{"formula": "chalcopyrite AlAgSe2", "xc": "PET-OMAD-S (machine-learned potential)", "formation energy [eV per atom]": -0.57}
{"formula": "titanium niobium nitride Ti3NbN4", "sg": "Pm-3m", "xc": "LDA", "formation energy [eV per atom]": -2.02}
{"formula": "Sn2SSeTe2", "sg": "P3m1", "xc": "LDA", "formation energy [eV per atom]": -0.21}
{"formula": "yttrium tin nitride YSn2N3", "sg": "P-3m1", "xc": "PET-OMat-S (machine-learned potential)", "formation energy [eV per atom]": -0.20}
{"formula": "TlKHgTe", "sg": "F-43m", "xc": "MS-B86bl", "formation energy [eV per atom]": -0.48}
{"formula": "CrNa2OCl5", "sg": "Cm", "xc": "vdW-DF-cx", "remark": "doubtful: it includes the strain energy of another functional's geometry", "formation energy [eV per atom]": -1.59}
{"formula": "Ga2AlAsSb2", "sg": "P3m1", "xc": "r²SCAN", "formation energy [eV per atom]": -0.29}
{"formula": "intermetallic TaNbMo10", "sg": "C2/m", "xc": "HSE", "formation energy [eV per atom]": -0.08}
{"formula": "LaAlTa2O8", "sg": "P2/m", "xc": "r²SCAN", "formation energy [eV per atom]": -3.16}
{"formula": "hafnium ruthenium phosphide HfRu2P2", "sg": "I4/mmm", "xc": "RPA@r2SCAN", "formation energy [eV per atom]": -0.74}
{"formula": "Bi6WO12", "sg": "R-3", "xc": "r2SCAN+D3(BJ)", "remark": "doubtful: it includes the strain energy of another functional's geometry", "formation energy [eV per atom]": -1.57}
{"formula": "TiCsO6Cl", "sg": "P312", "xc": "LDA", "remark": "doubtful: it includes the strain energy of another functional's geometry", "formation energy [eV per atom]": -1.37}
{"formula": "Ge4SSeTe2", "sg": "R3m", "xc": "PET-OMat-S (machine-learned potential)", "formation energy [eV per atom]": -0.01}
{"formula": "intermetallic LuIr4Au", "sg": "F-43m", "xc": "HSE", "formation energy [eV per atom]": -0.23}
{"formula": "CaB2SnO6", "sg": "R-3c", "xc": "HSE", "formation energy [eV per atom]": -2.49}
{"formula": "intermetallic NiIn2", "sg": "P4/mmm", "xc": "HSE", "remark": "doubtful: it includes the strain energy of another functional's geometry", "formation energy [eV per atom]": -0.18}